Computed values

crystal & space group & system & theory & remark & result \\
\hline
SrPtO$_{3}$ & Cmcm & - & r2SCAN & - & lowest q = 0 optical phonon frequency ν$_{opt}$ (minus sign if imaginary) 106.9 cm-1; orientationally averaged electronic relative permittivity ε$_{r}$,∞ 6.584; direction-averaged n(0) 2.566 \\
Ca$_{3}$W$_{2}$N$_{6}$ & I4/mmm & biaxial ε$_{∥}$ = -2.4%, (001) plane & r2SCAN & - & lowest q = 0 optical phonon frequency ν$_{opt}$ (minus sign if imaginary) 72.42 cm-1 \\
Pb2ScNbO6 & Fm-3m & on the lattice of Pb2AlNbO6 & PBEsol & - & lowest q = 0 optical phonon frequency ν$_{opt}$ (minus sign if imaginary) -191.0 cm-1; orientationally averaged electronic relative permittivity ε$_{r}$,∞ 7.222; direction-averaged n(0) 2.687; refractive index difference n$_{e}$ − n$_{o}$ 0.000 \\
NaAu$_{2}$Cl$_{3}$ & I4/mmm & - & HSE06 & doubtful: it relaxed to a cell whose proportions differ from the given one's by over 8% & lowest q = 0 optical phonon frequency ν$_{opt}$ (minus sign if imaginary) -94.77 cm-1 \\
Be3ZnSe4 & P-43m & at 5 GPa & PBEsol & - & lowest q = 0 optical phonon frequency ν$_{opt}$ (minus sign if imaginary) 96.71 cm-1 \\
YGaO$_{3}$ & R-3c & - & MACE-MPA-0+D3(BJ) (machine-learned potential) & - & lowest q = 0 optical phonon frequency ν$_{opt}$ (minus sign if imaginary) -89.91 cm-1 \\
hexagonal WSi$_{2}$ & P6$_{2}$22 & [1-100] axis strained by +1%, remaining dimensions unchanged & r2SCAN & - & lowest q = 0 optical phonon frequency ν$_{opt}$ (minus sign if imaginary) 158.0 cm-1 \\
YSc$_{2}$Ga$_{2}$N$_{5}$ & R-3m & - & PBEsol & - & lowest q = 0 optical phonon frequency ν$_{opt}$ (minus sign if imaginary) 76.58 cm-1; orientationally averaged electronic relative permittivity ε$_{r}$,∞ 9.463; lattice thermal conductivity κ$_{⊥}$ (normal to c) at room temperature 6.244 W m-1 K-1; direction-averaged n(0) 3.076 \\
Hf4N & Pm-3m & -1.5% uniaxial strain along [001] & PBEsol & - & lowest q = 0 optical phonon frequency ν$_{opt}$ (minus sign if imaginary) 119.4 cm-1 \\
Bi2SSe2 & R-3m & - & r²SCAN+D3(BJ) & - & lowest q = 0 optical phonon frequency ν$_{opt}$ (minus sign if imaginary) 39.03 cm-1 \\
MgZrRhCu & F-43m & - & PET-OMat-S (machine-learned potential) & - & lowest q = 0 optical phonon frequency ν$_{opt}$ (minus sign if imaginary) 103.6 cm-1 \\
L12 TiAl3 & Pm-3m & -0.5% uniaxial strain along [110] & LDA & - & lowest q = 0 optical phonon frequency ν$_{opt}$ (minus sign if imaginary) 266.8 cm-1 \\